DFT results

Crystal, Space group, Theory, V/N [Å3/atom]
monoclinic Ba2CoO6Ru, Cm, r2SCAN+U, 13.3
Mg2Zn17, R-3m, r2SCAN, 15.2
tetragonal AlB2Mn2Rh5, P4/mbm, r2SCAN, 12.4
orthorhombic In4IrY, Cmcm, r2SCAN, 22.9
tetragonal Ga2Sr3, P4/mbm, r2SCAN, 34.6
orthorhombic CuInNpSe3, Cmcm, r2SCAN+rVV10, 25.2
trigonal As2Cs3ErO8, P-3m1, r2SCAN, 18.8
monoclinic ordered MnTe1.5Se0.5, Pm, r2SCAN+rVV10, 24.9